{"compound": "RhW₃", "space_group": "Immm", "method": "DFT (PBEsol)", "B_0 [GPa]": 307}
{"compound": "Cu2InGaO4", "space_group": "C2/m", "method": "r2SCAN meta-GGA", "V/N [Å³ per atom]": 12.4}
{"compound": "Cs₅HBr₄", "space_group": "I4/m", "method": "r2SCAN meta-GGA", "average electronic part of the relative permittivity": 2.500, "polarization-averaged long-wavelength refractive index": 1.581, "double refraction (n_e − n_o)": 0.000}
{"compound": "CuHfSc₂", "space_group": "P4/mmm", "system": "uniaxial [001] strain of +1%, laterally clamped", "method": "MACE-MPA-0 (machine-learned potential)", "E_strained − E_unstrained [meV/atom]": 0.572, "uniaxial stress σ (positive in tension) [GPa]": 0.907}
{"compound": "ZnRh₂Sc₂", "space_group": "Immm", "method": "HISS", "calculated band-gap energy [eV]": 0.00}
{"compound": "Zn₆Te₅S", "space_group": "Cm", "method": "HSE06+D3(BJ)", "softest optical mode frequency at q = 0 (negative if unstable) [cm-1]": 41.39}
{"compound": "Al₃RuTa₂", "space_group": "P6₃/mmc", "method": "DFT (PBEsol)", "formation energy from the elements [eV per atom]": -0.42}
{"compound": "BiHgCsF₆", "space_group": "P3", "method": "r2SCAN meta-GGA", "elastic stiffness constant C44 [GPa]": -3.26}